Computed values

We ran HSE06 on r²SCAN geometries on a Ga atom (bonded to 5 O; 3.97 Å from the defect) at interstitial H (charge +1; as a hydroxyl; nearest metals Ga at 2.4 Å, In at 2.5 Å, In at 2.8 Å, In at 2.9 Å and In at 3.0 Å) in amorphous indium gallium zinc oxide with an atomic ratio of In:Ga:Zn = 3:2:1 (remark: such values missed their lab check; a learned potential made the glass) and found that its ⁷¹Ga quadrupole coupling constant (C_Q) is 16.4 MHz. We ran DD-r²SCAN on Hg substituting for Ga (HgGa) in zinc-blende gallium monophosphide (F-43m) (N↑ − N↓ equivalent to 1 μB at q = 0 and 0 μB at q = -1) (remark: depends on the cell's size; such barriers missed their lab check, and real ones can be far lower) and found that its Eb (Marcus), hole capture, q = -1 is 0.14 eV.